DFT results

Task: estimate the PET-OMAD-S (machine-learned potential) result for In2PAs in P3m1, no. 156.
Answer: c44 23.66 GPa, VRH Poisson's ratio 0.300, theoretical Vickers hardness (Hv, empirical model) 4.093 GPa, longitudinal acoustic velocity (polycrystalline average) 4.274 km s⁻¹, polycrystalline transverse sound velocity 2.284 km s⁻¹ and θD from the mean sound velocity 253.8 K

Task: estimate the PET-OMat-S (machine-learned potential) result for Ga5N4As in R3m, no. 160.
Answer: c44 56.19 GPa, VRH Poisson's ratio 0.282, theoretical Vickers hardness (Hv, empirical model) 9.544 GPa, longitudinal acoustic velocity (polycrystalline average) 5.972 km s⁻¹, polycrystalline transverse sound velocity 3.291 km s⁻¹ and θD from the mean sound velocity 456.9 K

Task: estimate the r2SCAN+rVV10 result for Cu2SSe in P-6m2, no. 187.
Answer: c44 -10.27 GPa

Q: What does PET-OMat-S (machine-learned potential) give for HfZr in P-6m2?
A: The c44 is 41.74 GPa, the VRH Poisson's ratio is 0.288, the longitudinal acoustic velocity (polycrystalline average) is 4.065 km s⁻¹, the polycrystalline transverse sound velocity is 2.217 km s⁻¹ and the θD from the mean sound velocity is 259.2 K.

Q: What does MACE-MPA-0 (machine-learned potential) give for Cd4SSeTe2 in P3m1, no. 156?
A: The c44 is 11.03 GPa, the VRH Poisson's ratio is 0.344, the longitudinal acoustic velocity (polycrystalline average) is 3.256 km s⁻¹, the polycrystalline transverse sound velocity is 1.589 km s⁻¹ and the θD from the mean sound velocity is 166.6 K.

Task: estimate the PET-MAD-S 1.6+D3(BJ) (machine-learned potential) result for Bi3Te2Se in P3m1, no. 156.
Answer: c44 19.62 GPa and VRH Poisson's ratio 0.295

Task: estimate the PET-MAD-S 1.6 (machine-learned potential) result for Hf2ZrCAs in R3m, no. 160.
Answer: c44 58.53 GPa, VRH Poisson's ratio 0.281, longitudinal acoustic velocity (polycrystalline average) 4.557 km s⁻¹, polycrystalline transverse sound velocity 2.515 km s⁻¹ and θD from the mean sound velocity 319.6 K

Task: estimate the DFT (PBEsol) result for ScCd in Pm-3m (on the lattice of ScAg).
Answer: c44 81.24 GPa and VRH Poisson's ratio 0.328

Task: estimate the PET-MAD-S 1.6 (machine-learned potential) result for lonsdaleite germanium.
Answer: c44 30.93 GPa

Q: What does PET-OMat-S (machine-learned potential) give for Ti5MoAl10 in P4mm, no. 99?
A: The c44 is 92.27 GPa, the VRH Poisson's ratio is 0.245, the longitudinal acoustic velocity (polycrystalline average) is 7.169 km s⁻¹, the polycrystalline transverse sound velocity is 4.167 km s⁻¹ and the θD from the mean sound velocity is 548.1 K.

Task: estimate the PET-OMAD-S (machine-learned potential) result for HgZnS2 in P6_3mc, no. 186.
Answer: c44 20.88 GPa, VRH Poisson's ratio 0.343, longitudinal acoustic velocity (polycrystalline average) 3.931 km s⁻¹, polycrystalline transverse sound velocity 1.922 km s⁻¹ and θD from the mean sound velocity 229.1 K

Task: estimate the EAM (force field) result for FeCo8Ni in P3m1.
Answer: c44 59.31 GPa